Task: estimate the DFT-r2SCAN result for tetragonal (P42/nmc) HfO2 with Y on 3.12% of the cation sites and Ta on 3.12% of the cation sites (stress-free, one quasi-random Hf30YTaO64 cell) (remark: the same calculation in r2SCAN+rVV10 missed its lab check; the tetragonal cell has distorted in this method).
Answer: energy relative to the polar Pca21 phase 71.4 meV per formula unit

Q: What does r2SCAN+rVV10 give for (La, Al)-codoped HfO2 in the antipolar Pbca structure (3.12% and 3.12% cation substitution, respectively, with compensating vacancies at 1.56% of O sites) (stress-free, Hf30LaAlO63 SQS supercell, one configuration) (remark: not checked against measurements)?
A: The energy relative to the polar Pca21 phase is -21.2 meV per formula unit.

Task: estimate the DFT (LDA) result for antipolar orthorhombic (Pbca) ZrO2 with Gd on 6.25% of the cation sites, Sc on 6.25% of the cation sites and compensating vacancies on 3.12% of the O sites (stress-free, one quasi-random Zr28Gd2Sc2O62 cell) (remark: not checked against measurements; a more distorted form of the stress-free polar phase is lower).
Answer: energy relative to the polar Pca21 phase -5.3 meV per formula unit

Q: What does HSE06 on r2SCAN+rVV10 geometries give for monoclinic (P21/c) Hf0.5Zr0.5O2 with Be on 9.38% of the cation sites and compensating vacancies on 4.69% of the O sites (stress-free, one quasi-random Zr15Hf14Be3O61 cell) (remark: not checked against measurements)?
A: The energy relative to the polar Pca21 phase is -78.2 meV per formula unit.

Q: What does HSE06 on r2SCAN+rVV10 geometries give for antipolar orthorhombic (Pbca) HfO2 with Al on 12.5% of the cation sites and compensating vacancies on 3.12% of the O sites, with the dopants filling adjacent cation planes in turn, normal to the polar phase's a axis (stress-free, Hf28Al4O62 cell) (remark: not checked against measurements)?
A: The energy relative to the polar Pca21 phase is 17.9 meV per formula unit.

Task: estimate the DFT-PBEsol result for antipolar orthorhombic (Pbca) ZrO2 with Y on 6.25% of the cation sites and compensating vacancies on 1.56% of the O sites, with the dopants filling adjacent cation planes in turn, normal to the polar phase's b axis (stress-free, Zr30Y2O63 cell) (remark: not checked against measurements).
Answer: energy relative to the polar Pca21 phase -8.5 meV per formula unit

Q: What does HSE06 on r2SCAN+rVV10 geometries give for monoclinic P21/c Hf0.5Zr0.5O2 co-doped with In (6.25%) and Ta (6.25%) on the cation sublattice (stress-free, Hf14Zr14In2Ta2O64 SQS supercell, one configuration) (remark: not checked against measurements)?
A: The energy relative to the polar Pca21 phase is -59.0 meV per formula unit.

Q: What does r2SCAN+rVV10 give for (Gd, Ta):Hf0.5Zr0.5O2, antipolar orthorhombic Pbca, Gd/(all cations) = 12.5%, Ta/(all cations) = 12.5% (stress-free, Hf12Zr12Gd4Ta4O64 SQS supercell, one configuration) (remark: not checked against measurements)?
A: The energy relative to the polar Pca21 phase is -13.4 meV per formula unit.

Q: What does r2SCAN+rVV10 give for P21/c ZrO2 with 6.25% of the cations replaced by Fe, charge-balanced by O vacancies at 1.56% site concentration (stress-free, Zr30Fe2O63 SQS supercell, one configuration) (remark: not checked against measurements)?
A: The energy relative to the polar Pca21 phase is -36.8 meV per formula unit.

Q: What does DFT-r2SCAN give for monoclinic (P21/c) Hf0.5Zr0.5O2 with Y on 6.25% and Sc on 6.25% of cation sites and compensating vacancies on 3.12% of O sites (stress-free, Hf14Zr14Y2Sc2O62 SQS supercell, one configuration) (remark: not checked against measurements; the polar phase is strongly distorted)?
A: The energy relative to the polar Pca21 phase is -36.8 meV per formula unit.

Q: What does r2SCAN+rVV10 give for P21/c HfO2 with 12.5% of the cations replaced by B, charge-balanced by O vacancies at 3.12% site concentration (stress-free, Hf28B4O62 SQS supercell, one configuration) (remark: not checked against measurements)?
A: The energy relative to the polar Pca21 phase is -61.4 meV per formula unit.

Q: What does DFT-PBEsol give for oxygen-deficient m-Hf0.75Zr0.25O2, S.G. P21/c, 4.69% of the oxygen sublattice vacant without charge compensation (stress-free, Hf24Zr8O61 SQS supercell, one configuration) (remark: not checked against measurements)?
A: The energy relative to the polar Pca21 phase is -44.9 meV per formula unit.

Q: What does DFT (LDA) give for (Ga, Ta):Hf0.5Zr0.5O2, antipolar orthorhombic Pbca, Ga/(all cations) = 12.5%, Ta/(all cations) = 12.5% (stress-free, Hf12Zr12Ga4Ta4O64 SQS supercell, one configuration) (remark: not checked against measurements)?
A: The energy relative to the polar Pca21 phase is 6.8 meV per formula unit.

Task: estimate the HSE06 on r2SCAN+rVV10 geometries result for non-polar orthorhombic (Pbcn) HfO2 with Cd on 9.38% of the cation sites and compensating vacancies on 4.69% of the O sites (stress-free, one quasi-random Hf29Cd3O61 cell) (remark: not checked against measurements).
Answer: energy relative to the polar Pca21 phase 96.1 meV per formula unit

Q: What does DFT (LDA) give for monoclinic (P21/c) ZrO2 with B on 12.5% of the cation sites and compensating vacancies on 3.12% of the O sites (stress-free, one quasi-random Zr28B4O62 cell) (remark: not checked against measurements; the polar phase is strongly distorted)?
A: The energy relative to the polar Pca21 phase is -45.2 meV per formula unit.

Q: What does r2SCAN+rVV10 give for the non-polar Pbcn phase of Hf0.5Zr0.5O2 with 3.12% of the cations replaced by Pb and 1.56% of the O sites vacant for charge compensation (stress-free, Zr16Hf15PbO63 SQS supercell, one configuration) (remark: not checked against measurements)?
A: The energy relative to the polar Pca21 phase is 93.7 meV per formula unit.

Task: estimate the DFT (LDA) result for (Gd, Si)-codoped ZrO2 in the antipolar Pbca structure (6.25% and 3.12% cation substitution, respectively, with compensating vacancies at 1.56% of O sites) (stress-free, Zr29Gd2SiO63 SQS supercell, one configuration) (remark: not checked against measurements).
Answer: energy relative to the polar Pca21 phase -4.3 meV per formula unit

Q: What does r2SCAN+rVV10 give for the antipolar Pbca phase of Hf0.5Zr0.5O2 with 3.12% of anion sites occupied by N and 1.56% of O sites left vacant for charge compensation (stress-free, Hf16Zr16O61N2 SQS supercell, one configuration) (remark: not checked against measurements)?
A: The energy relative to the polar Pca21 phase is -12.8 meV per formula unit.

Task: estimate the DFT-r2SCAN result for (Al, Sc)-codoped HfO2 in the antipolar Pbca structure (6.25% and 6.25% cation substitution, respectively, with compensating vacancies at 3.12% of O sites) (stress-free, Hf28Al2Sc2O62 SQS supercell, one configuration) (remark: not checked against measurements).
Answer: energy relative to the polar Pca21 phase -3.9 meV per formula unit

Q: What does DFT-r2SCAN give for non-polar orthorhombic (Pbcn) HfO2 with Sb on 18.8% of the cation sites and compensating vacancies on 4.69% of the O sites (stress-free, one quasi-random Hf26Sb6O61 cell) (remark: not checked against measurements)?
A: The energy relative to the polar Pca21 phase is 11.1 meV per formula unit.

Q: What does HSE06 on r2SCAN+rVV10 geometries give for Al,F-codoped monoclinic ZrO2 (P21/c) with Al on 3.12% of cation sites and F on 1.56% of anion sites (stress-free, Zr31AlO63F SQS supercell, one configuration) (remark: not checked against measurements)?
A: The energy relative to the polar Pca21 phase is -61.3 meV per formula unit.

Q: What does r2SCAN+rVV10 give for non-polar orthorhombic (Pbcn) HfO2 with Zr on 25% of the cation sites, with the dopants filling adjacent cation planes in turn, normal to the polar phase's c axis (no applied stress or strain, modeled with a Hf24Zr8O64 cell) (remark: not checked against measurements)?
A: The energy relative to the polar Pca21 phase is 77.2 meV per formula unit.

Task: estimate the DFT-r2SCAN result for antipolar orthorhombic (Pbca) Hf0.5Zr0.5O2 with S on 3.12% of the anion sites (stress-free, Hf16Zr16O62S2 SQS supercell, one configuration) (remark: not checked against measurements).
Answer: energy relative to the polar Pca21 phase -19.6 meV per formula unit

Task: estimate the HSE06 on r2SCAN+rVV10 geometries result for monoclinic (P21/c) Hf0.5Zr0.5O2 with Bi on 18.8% of the cation sites and compensating vacancies on 4.69% of the O sites (stress-free, one quasi-random Hf13Zr13Bi6O61 cell) (remark: not checked against measurements).
Answer: energy relative to the polar Pca21 phase -8.6 meV per formula unit

Q: What does DFT-PBEsol give for tetragonal (P42/nmc) HfO2 with Co on 3.12% of the cation sites and compensating vacancies on 1.56% of the O sites (stress-free, one quasi-random Hf31CoO63 cell) (remark: the same calculation in r2SCAN+rVV10 missed its lab check)?
A: The energy relative to the polar Pca21 phase is 55.7 meV per formula unit.

Task: estimate the r2SCAN+rVV10 result for HfO2 in the tetragonal P42/nmc phase with 3.12% gadolinium and 3.12% tantalum substitution on the cation sublattice (stress-free, Hf30GdTaO64 SQS supercell, one configuration) (remark: this method missed its lab check).
Answer: energy relative to the polar Pca21 phase 71.4 meV per formula unit

Task: estimate the r2SCAN+rVV10 result for ZrO2 in the tetragonal P42/nmc phase with 12.5% indium and 12.5% tantalum substitution on the cation sublattice (stress-free, Zr24In4Ta4O64 SQS supercell, one configuration) (remark: this method missed its lab check).
Answer: energy relative to the polar Pca21 phase 27.9 meV per formula unit

Task: estimate the DFT (LDA) result for cation–anion co-doped tetragonal HfO2 (P42/nmc) with Al on 12.5% of cation sites and F on 6.25% of anion sites (stress-free, Hf28Al4O60F4 SQS supercell, one configuration) (remark: the same calculation in r2SCAN+rVV10 missed its lab check; a more distorted form of the stress-free polar phase is lower; the tetragonal cell is distorted, and is tetragonal only on average).
Answer: energy relative to the polar Pca21 phase -20.9 meV per formula unit

Task: estimate the DFT (LDA) result for ZrO2:Nb,N (antipolar Pbca, Nb = 12.5% of cations, N = 6.25% of anions) (stress-free, Zr28Nb4O60N4 SQS supercell, one configuration) (remark: not checked against measurements).
Answer: energy relative to the polar Pca21 phase -4.9 meV per formula unit

Task: estimate the DFT-PBEsol result for P21/c HfO2 with 18.8% of the cations replaced by Dy, charge-balanced by O vacancies at 4.69% site concentration (stress-free, Hf26Dy6O61 SQS supercell, one configuration) (remark: not checked against measurements; the polar phase is strongly distorted).
Answer: energy relative to the polar Pca21 phase -14.9 meV per formula unit

Q: What does DFT-PBEsol give for tetragonal (P42/nmc) Hf0.5Zr0.5O2 doped with 3.12 at.% Si (cation basis) (stress-free, Zr16Hf15SiO64 SQS supercell, one configuration) (remark: the same calculation in r2SCAN+rVV10 missed its lab check)?
A: The energy relative to the polar Pca21 phase is 7.7 meV per formula unit.

Task: estimate the HSE06 on r2SCAN+rVV10 geometries result for monoclinic P21/c ZrO2 co-doped with Gd (3.12%) and Nb (3.12%) on the cation sublattice (stress-free, Zr30GdNbO64 SQS supercell, one configuration) (remark: not checked against measurements).
Answer: energy relative to the polar Pca21 phase -56.5 meV per formula unit